1. the reaction CHNH* → CNH* + H* on Sc/Si-terminated ScSi(010) (axes c < a < b): rev-vdW-DF2 (remark: this method missed its lab check) activation energy from the adsorbed reactant 0.87 eV
2. the reaction N(CH3)3* → CH3N(CH2)CH3* + H* on Ni(111): rev-vdW-DF2 (remark: this method missed its lab check) activation energy from the adsorbed reactant 0.81 eV, transition-state level on the energy profile, with the gas-phase reactant as zero -0.30 eV
3. reaction Rh(acac)2* → Rh(CH3C(O)CC(CH3)O)(acac)* + H* on Al/Rh-terminated RhAl(110), acac: acetylacetonate: rev-vdW-DF2 (remark: this method missed its lab check; the barrier may be far too high, as the path may not begin at the reactant's lowest pose) activation energy from the adsorbed reactant 0.91 eV
4. dissociation of adsorbed CHNH$_2$ into adsorbed CNH$_2$ and H on Ni/Si-terminated NiSi(010) (b < a < c setting): optB88-vdW//rev-vdW-DF2 (remark: the same calculation in rev-vdW-DF2 missed its lab check) activation energy from the adsorbed reactant 1.20 eV
5. N$_2$H$_4$* → NH$_2$NH* + H* on Rh(211) precovered with 9.4 NH/nm², slab cell with a surface area of 1.07 nm²: rev-vdW-DF2 (remark: this method missed its lab check on clean surfaces' barriers; the surface itself rearranges) activation energy from the adsorbed reactant 1.06 eV, reverse barrier height, E$_b$,rev, from products at infinite separation on the surface 1.24 eV, transition-state level on the energy profile, with the gas-phase reactant as zero 0.34 eV, change in apparent activation energy relative to the clean surface, both measured from the gas phase 1.40 eV
6. the reaction NH2N* → NHN* + H* on Mo(110): RPBE//rev-vdW-DF2 activation energy from the adsorbed reactant 1.07 eV
7. reaction Mo(N(CH3)2)2(NH)* → Mo(N(CH3)2)2N* + H* on Mo/N-terminated β-Mo2N(001): r2SCAN+rVV10//rev-vdW-DF2 (remark: the same calculation in rev-vdW-DF2 missed its lab check) activation energy from the adsorbed reactant 0.84 eV
8. CF$_2$O* dissociation to CFO* + F* at the (110) surface of tungsten: RPBE//rev-vdW-DF2 (remark: the saddle is mainly another motion than the bond's breaking) activation energy from the adsorbed reactant 0.10 eV, transition-state level on the energy profile, with the gas-phase reactant as zero -0.30 eV
9. the reaction CH3C(O)CHCHCHCH* → CH3C(O)CHCCHCH* + H* on Ir(111): optB88-vdW//rev-vdW-DF2 (remark: the same calculation in rev-vdW-DF2 missed its lab check) activation energy from the adsorbed reactant 0.55 eV
10. conversion of Al(N(CH$_3$)$_2$)(acac)* to Al(acac)* plus N(CH$_3$)$_2$* on a CoAl(110) slab with a mixed Al/Co top layer, acac: acetylacetonate: rev-vdW-DF2 (remark: this method missed its lab check) activation energy from the adsorbed reactant 0.88 eV
11. CH$_3$I* dissociation to CH$_3$* + I* on Si-terminated IrSi(011) (cell axes ordered b < a < c): optB88-vdW//rev-vdW-DF2 (remark: the same calculation in rev-vdW-DF2 missed its lab check) activation energy from the adsorbed reactant 0.56 eV, transition-state level on the energy profile, with the gas-phase reactant as zero -0.10 eV
12. surface reaction Co(CH$_2$CHCH$_2$)(CO)$_3$_ads → Co(CH$_2$CHCH$_2$)(CO)$_2$_ads + CO_ads on CoSi$_2$(111), Si termination: rev-vdW-DF2 (remark: this method missed its lab check; an adsorbed state has a lower form, perhaps behind a barrier) activation energy from the adsorbed reactant 0.27 eV
13. reaction CHC* → CH* + C* on Si-terminated TiSi(210) (axes b < c < a): RPBE//rev-vdW-DF2 (remark: the surface itself rearranges) activation energy from the adsorbed reactant 1.21 eV
14. reaction Mo((CH3)3CN)2(N(CH3)2)2* → Mo((CH3)3CN)(N(CH3)2)2* + (CH3)3CN* on Si-terminated hexagonal MoSi2(10-11): RPBE//rev-vdW-DF2 (remark: the saddle has no imaginary mode on a rigid slab; the reactant is unbound in this method, so this means little) activation energy from the adsorbed reactant 1.02 eV
15. CHNH$_2$* → CNH$_2$* + H* on the Si-terminated tetragonal WSi$_2$(112) surface: RPBE//rev-vdW-DF2 (remark: the surface itself rearranges) activation energy from the adsorbed reactant 0.99 eV
16. reaction Ta(CO)* → Ta* + CO* on Al-terminated Al$_3$Ta(110): r2SCAN+rVV10//rev-vdW-DF2 (remark: the same calculation in rev-vdW-DF2 missed its lab check) activation energy from the adsorbed reactant 1.82 eV
17. the reaction N(CH3)2* → CH3NCH2* + H* on Al-terminated Al3Ti(110): rev-vdW-DF2 (remark: this method missed its lab check) activation energy from the adsorbed reactant 1.24 eV
18. CH$_2$NH(ads) → CH$_2$(ads) + NH(ads) on mixed-terminated (Hf/N) HfN(100): r2SCAN+rVV10//rev-vdW-DF2 (remark: the same calculation in rev-vdW-DF2 missed its lab check; the program warned about an electronic state) activation energy from the adsorbed reactant 1.33 eV, transition-state level on the energy profile, with the gas-phase reactant as zero -1.12 eV
19. reaction Ru(CH2CHCHCH)(PhEt)* → Ru(PhEt)* + CH2CHCHCH* on Ru(10-15), PhEt: ethylbenzene: RPBE//rev-vdW-DF2 activation energy from the adsorbed reactant 0.37 eV
20. cleavage of Pt(CH$_3$)$_2$(CO)$_2$* into Pt(CH$_3$)$_2$(CO)* and CO* on PtSi(011) terminated by Si (axis convention b < a < c): rev-vdW-DF2 (remark: this method missed its lab check; it probably has a faster way to split) activation energy from the adsorbed reactant 0.52 eV, transition-state level on the energy profile, with the gas-phase reactant as zero -0.83 eV
21. the reaction H2* → 2 H* on Al-terminated RuAl(100) precovered with 14.9 F per nm², 1.07 nm² cell: optB88-vdW//rev-vdW-DF2 (remark: the same calculation in rev-vdW-DF2 missed its lab check on clean surfaces' barriers; the surface itself rearranges) activation energy from the adsorbed reactant 1.68 eV, reverse barrier height, E$_b$,rev, from products at infinite separation on the surface 2.36 eV, transition-state level on the energy profile, with the gas-phase reactant as zero 1.60 eV, change in apparent activation energy relative to the clean surface, both measured from the gas phase 0.74 eV
22. H abstraction from AlH(N(CH$_3$)$_3$)* by the Co(0001) surface giving Al(N(CH$_3$)$_3$)* + H*: rev-vdW-DF2 (remark: this method missed its lab check) activation energy from the adsorbed reactant 0.01 eV
23. CH$_3$NHCH(ads) → CH$_3$NHC(ads) + H(ads) on Si-terminated RhSi(011) (MnP type, axes b < a < c): rev-vdW-DF2 (remark: this method missed its lab check) activation energy from the adsorbed reactant 1.42 eV
24. the reaction Co(CH2CHCH2)(CO)* → Co(CH2CHCH2)* + CO* on Co/Si-terminated CoSi(100): r2SCAN+rVV10//rev-vdW-DF2 (remark: the same calculation in rev-vdW-DF2 missed its lab check; the slab's lower magnetic state isn't used) activation energy from the adsorbed reactant 0.32 eV